Computed values

When amorphous As39Ge13Se48 is calculated with r2SCAN with HSE06's shift (remark: a learned potential made the glass), the index of refraction at 1550 nm is 2.903.
We ran r2SCAN on a-Si15.2Al12.2La9.6O63 (remark: a learned potential made the glass) and found that its energy of formation is -3.211 eV/atom.
We ran r2SCAN on CoTaB amorphous alloy (atomic ratio Co:Ta:B = 59:20:21) (remark: a learned potential made the glass) and found that its mass density (ρ) is 11.07 g cm⁻³, its average coordination number is 11.9, its mean bond length is 2.490 Å and its formation energy E_f is -0.0735 eV/atom.
We ran r2SCAN with HSE06's shift on a-SiSbTeSe (atomic ratio Si:Sb:Te:Se = 39:19:11:31) (remark: a learned potential made the glass) and found that its index of refraction at 1550 nm is 3.289.
When a-Si14.1B12.6Al10.4O62.8 is calculated with r2SCAN (remark: a learned potential made the glass), the static relative permittivity is 4.29.
When a-GeAsTe (atomic ratio Ge:As:Te = 17:8:75) is calculated with r2SCAN with HSE06's shift (remark: a learned potential made the glass; this method failed a lab check: Tauc gap, between like materials), the theoretical Tauc-plot optical bandgap is 0.666 eV.
We ran r2SCAN+rVV10 on a-Ti12.3Nb10.9Ga10O66.8 (remark: a learned potential made the glass) and found that its mass density (ρ) is 4.503 g cm⁻³, its Young's modulus E is 99.7 GPa, its average cation coordination number is 5.32, its mean bond length is 1.937 Å and its formation energy E_f is -2.79 eV/atom.
When amorphous As24Sb10Se66 is calculated with a learned potential, the mass density (ρ) is 4.510 g cm⁻³ and the number density (ρ_N) is 33.01 atoms/nm³.
When a-SiAsSe (atomic ratio Si:As:Se = 40:29:31) is calculated with r2SCAN with HSE06's shift (remark: a learned potential made the glass; this method failed a lab check: Tauc gap, between like materials), the theoretical Tauc-plot optical bandgap is 1.68 eV.
We ran r2SCAN on a-Y33.2Sc6.8O60 (remark: a learned potential made the glass) and found that its static relative permittivity is 18.5.
We ran r2SCAN+rVV10 on a-Si28.2B6.2O65.6 (remark: a learned potential made the glass) and found that its mass density (ρ) is 2.126 g cm⁻³, its Young's modulus E is 55.8 GPa, its average cation coordination number is 3.81, its mean bond length is 1.583 Å and its formation energy E_f is -2.90 eV/atom.
When amorphous Si58H42 at 2.048 g/cm³ is calculated with r2SCAN with HSE06's shift (remark: a learned potential made the glass; this method failed a lab check: refractive index), the index of refraction at 633 nm is 3.409.